formula  symmetry  system  method  net magnetic moment μ [μ_B/atom]
cobalt chromium oxide CoCrO$_4$  Cmcm, No. 63  -  HSE06 hybrid DFT  0.5
UK2Br6  Fm-3m  -  PBEsol+U+SOC  0.2
SmRh2B2C  I4/mmm  -  BEEF-vdW  0.9
Co-Ni-Cu compound CoNiCu$_2$  P3m1, No. 156  (11$\bar{2}$0) face, 5.0 Å film  r2SCAN meta-GGA  0.7